Calculated properties

| formula | symmetry | system | functional | remark | result |
|---|---|---|---|---|---|
| gas-phase reaction W(NtBu)2(OiPr)2 → W(NtBu)2(OH)(OiPr) + propene | - | - | PBE0-D3(BJ) | not checked against measurements | ΔH‡_298K for a single step 240.8 kJ mol⁻¹; ΔS^‡ for one step at 298 K, 1 bar 10 J/(mol K) |
| CCHC(C)CHCHCC adsorbed on Ru(0001) precovered with 3.9 CO per nm² | - | 1.02 nm² cell | rev-vdW-DF2 | - | q$_{Bader}$(ads) -1.50 e; change in work function due to adsorption -0.66 eV; harmonic ν$_{max}$ of the adsorbate 3064 cm-1 |
| (2×1)-reconstructed Si(100) surface with each dimer atom capped by a single H | - | band of the symmetric N-C stretch of CH3 bonded to N (mixed with the rock of CH3 bonded to N; 2 modes per cell) at the reacting site after the step Si-H* + HfCp(NMe2)3 → Si-Hf(C5H5)(NMe2)2* + HNMe2, 1.2 nm² supercell | r2SCAN+rVV10 | the product may have lower forms | mean length of the bonds involved in the stretch 1.452 Å; interatomic force constant along the bond axis, from the Cartesian Hessian 19.6 eV/Å²; fraction of the band's vibrational character from the assigned motion 55 % |
| amorphous ternary oxide containing indium and gallium in a mole ratio of 3 to 1 | - | In atom (bonded to 6 O at 2.09 to 2.48 Å), defect-free, melt-quenched sample 4 | HSE06 on r2SCAN geometries | such values missed their lab check, which had only other elements; a learned potential made the glass; the sign means little, as η is near 1 | quadrupole coupling constant C_Q of ¹¹⁵In 294 MHz |
| Mn substituting for Al at the Σ5 (310)[001] symmetric tilt grain boundary in L1_2-Al$_3$Sc | - | substitutional at an Al site 1.9 Å from the GB plane, one solute per 1.06 nm² | r2SCAN meta-GGA | not checked against measurements | E$_{seg}$ relative to a substitutional site in bulk Al$_3$Sc (negative if bound) -0.35 eV |
| cubic Cu$_3$Au | No. 221 | superlattice extrinsic SF lying in the (111) plane, same fault vector 1/3[-1-12] applied at two adjacent planes in turn | RPBE on r2SCAN geometries | the same calculation in r2SCAN missed its lab check | planar fault energy 33.8 mJ/m² |
| neutral loss of CF$_3$ on electron ionization of gaseous Si(CF$_3$)Cl$_2$ (products: SiCl$_2$⁺ + CF$_3$ + 2 e⁻) | - | - | r2SCAN-D4//ωB97X-D3(BJ) | not checked against measurements | reaction threshold energy from thermochemistry at 0 K 11.14 eV |
| thermal ALD of NiSi on Ni/Si-terminated NiSi(111) from Ni(dmap)2, then SiCl4, then H2 | - | doses: 10 Pa for 2 s then 100 Pa for 10 s then 100 Pa for 10 s, with 5 s purges, dmap: 1-dimethylamino-2-propoxide | a mean-field microkinetic model on rev-vdW-DF2 (worse than guessing on published processes) | this model missed its lab check; the precursor already loosens a ligand as it lands; the model has no sink for the precursor's carbon, so any that stays limits growth; saturation is unsure, as dense layers rebuild the surface; self-limited growth, off the film's composition | net number of Ni atoms deposited per unit area per cycle at 400 °C 3.5 atoms/nm²; net number of Si atoms deposited per unit area per cycle at 400 °C 0.00 atoms/nm² |
| a-SiC:H with 42 at.% H (modeled as Si$_{40}$C$_{44}$H$_{60}$) | - | reaction Si-Si + H2 → Si-H + H-Si of one molecule with one Si-Si bond, scission of a representative 2.28 Å Si–Si bond, attacked end attached to 2 C and 2 Si, leaving end to 3 C and 1 Si at 103°, 112° and 117° relative to the scissile bond | r2SCAN on r2SCAN+rVV10 geometries | barely checked against measurements; the glass is a bond-switching model; other bonds change too; probably about 0.2 eV too low, to judge by coupled cluster on molecules; leaves out any barrier to the bond's final parting | reaction barrier measured from the free molecule and the empty glass 2.68 eV; E$_a$ (from the molecule's lowest state next to the bond) 2.47 eV |
| Mo(110), with half a layer of O in threefold hollows (2×1) | - | band of the symmetric Mo-O stretch of O bonded to three Mo (mixed with the motion of the slab's own bonds; 8 modes per cell), 1.1 nm² supercell | r2SCAN+rVV10 | such values missed their lab check in r2SCAN+rVV10 | minimum harmonic wavenumber among the band's modes 543 cm-1; maximum harmonic wavenumber among the band's modes 600 cm-1 |
| cubic cadmium(II) telluride | No. 216 | intrinsic stacking fault (ISF) on (111) | r2SCAN meta-GGA | - | planar fault energy 9.3 mJ/m²; unrelaxed fault energy 9.4 mJ/m² |
| amorphous ternary oxide containing indium and zinc in a mole ratio of 1 to 1 | - | O atom (bonded to 4 In; 3.38 Å from the defect) at an O vacancy holding two H (charge +2; as one H on metal and a hydroxyl; the missing O was bonded to 3 In and 1 Zn; nearest metals Zn at 1.9 Å, In at 2.2 Å, In at 2.2 Å, In at 2.7 Å and Zn at 3.3 Å) | r2SCAN meta-GGA | not checked against measurements; a learned potential made the glass; the structure isn't a minimum in HSE06; without the cell's charged background, about 0.2 eV higher per unit of positive charge; with the core hole its sign may differ | ΔE$_B$(O 1s, initial state) with respect to the pristine-film O average 0.06 eV; initial-state contribution to the O 1s binding energy shift, referenced to the same atom with no defect present 0.22 eV |